* Al2InScO6 in P-3m1, trigonal, uniaxial strain ε = +1% along [11-20]: PBEsol unit cell dimension a 3.240 Å, lattice parameter c 11.66 Å, volumetric mass density 4.819 g cm⁻³, ⟨dNN⟩ 1.922 Å, d_min(Al–first shell) 1.856 Å, maximum first-shell bond length around aluminum 1.885 Å
* LiNbSO in Pmm2: HSE06 calculated band gap 0.00 eV
* Ag5In3O4 in C2/m, monoclinic, under an applied pressure of 3 GPa: PBEsol average DOS within approximately ±0.4 eV of the Fermi level 0.299 states/eV per atom
* Bi2SbCl in R-3m, rhombohedral: PET-OMat-S (machine-learned potential) (remark: without LO-TO splitting) highest-frequency Γ mode without LO–TO splitting 131 cm⁻¹
* zinc-blende SnGe: r2SCAN volume per atom 28.8 Å^3/atom
* AuPtMnCo2Al5 in Pm, monoclinic, with the lattice vectors of Al5Co2MnPtNi: TPSS magnetic moment per atom 0.20 μ_B/atom
* tetragonal ruthenium sesquisilicide: PBEsol me* 1.40 m0; vs expt.: Ru2Si3 (orthorhombic, Pbcn): electron mass 3.9 m_e (derived from temperature dependence of transport, Hall mobility and Seebeck)
* lithium nitride (Li3N) in P6/mmm, hexagonal, uniaxial strain ε = +0.5% along [0001]: BLYP strain energy 0.114 meV/atom, σ (uniaxial, tension positive) 0.729 GPa